Calculated properties

hydroxylated β-Ga2O3(010) with 5.8 terminal and 5.8 bridging OH/nm², reaction O-H* + Ti(NMe2)4 → O-Ti(NMe2)3* + HNMe2 (first ligand exchange), lateral cell area of 1.37 nm²
functional: rev-vdW-DF2//r²SCAN+rVV10
remark: r2SCAN+rVV10 missed its lab check on barriers; a lower path may exist
activation barrier (from the adsorbed state): 0.07 eV
transition-state energy (relative to the separated reactants): -0.86 eV
reverse barrier (from the adsorbed products): 0.71 eV
overall barrier (largest rise from any state to a later one, desorption included): 0.39 eV

uncovered (110) surface of TiO2 with the rutile structure, ordered monolayer of the carboxylic acid C12H24O2 (R-COOH → RCOO* + H*, R = undecyl, H* on a surface anion)
functional: rev-vdW-DF2
remark: this kind of calculation missed its lab check; sensitive to the slab's thickness; at one density or more, not every molecule is bonded to the surface; at one density or more, protons moved, so the layer isn't quite the equation's product
packing density with the lowest energy per molecule (out of 2.61, 3.49 and 5.23): 2.61 molecules/nm²

bare Al(111) surface, N atom (bonded to 2 C and Si, and to Al of the surface) of intact adsorbed SiMe2(NMe2)2, surface concentration Γ = 0.91 nm⁻²
functional: RPBE ΔSCF on r²SCAN+rVV10 geometries
remark: not checked against measurements; the hole is probably overscreened in this small cell
core-level N 1s binding-energy shift (relative to N bonded to 2 C and Si in gaseous SiMe2(NMe2)2, after adding the adsorbate-free surface's work function): 0.39 eV

amorphous gallium zinc oxide with an atomic Ga:Zn ratio of 5:1, O atom (of a hydroxyl; neighbours Ga at 1.90 Å (which has 4 O), Ga at 1.91 Å (4 O); H at 0.973 Å; 0.97 Å from the defect) at an O vacancy holding two H (charge +2; as one H on metal and a hydroxyl; the missing O was bonded to 2 Ga and 1 Zn; nearest metals Ga at 1.8 Å, Ga at 2.1 Å, Zn at 2.5 Å, Ga at 2.9 Å and Ga at 3.1 Å)
functional: r²SCAN ΔSCF
remark: a learned potential made the glass; without the cell's charged background, about 0.2 eV higher per unit of positive charge
core-level O 1s binding-energy shift (relative to its element's mean in the defect-free film): 2.11 eV

gaseous ZrF2(NMe2), name: (dimethylamido)difluorozirconium
functional: binary-encounter-Bethe (BEB) theory on G0W0 levels//ωB97X-D3(BJ)
remark: not checked against measurements
peak total electron-impact ionization cross section: 15.3 Å²
electron energy at the peak of the ionization cross section: 82 eV

SiO2(101) surface (α-cristobalite) bearing 4.9 OH/nm² as single silanols, reaction O-Co(acac)2* + H2O → O-Co(OH)(acac)* + Hacac (co-reactant's ligand exchange; following O-H* + Co(acac)3 → O-Co(acac)2* + Hacac; the grafted Co is bonded to one O and one OH of the surface), lateral cell area of 1.63 nm²
functional: rev-vdW-DF2//r²SCAN+rVV10
remark: r2SCAN+rVV10 missed its lab check on barriers; a lower path may exist; a spin crossing wasn't calculated; a structure isn't fully relaxed; its electronic state is in doubt
overall barrier (largest rise from any state to a later one, desorption included): 2.58 eV

amorphous InGaZnO4 with a surface OH density of 6.9 nm⁻², reaction O-SiH(NMe2)2* + H2O → O-SiH(NMe2)(OH)* + HNMe2 (co-reactant's ligand exchange; following O-H* + SiH(NMe2)3 → O-SiH(NMe2)2* + HNMe2; the grafted Si is bonded to one O of the surface), lateral cell size 1.16 nm²
functional: r²SCAN+rVV10
remark: one patch of a glass that a learned potential made
change in the cell's outward dipole (after the step, with any gaseous product gone, from the surface before the step): -0.04 e Å

O adsorbed at 0.8 per nm² on Ge(100)-(2×1) with one H terminating each dimer atom, reaction H2O(g) → O(surface) + H2(g), A = 1.28 nm² per surface cell
functional: r²SCAN+rVV10
remark: this method missed its lab check on metals
mean reaction energy (from zero up to this coverage): -0.02 eV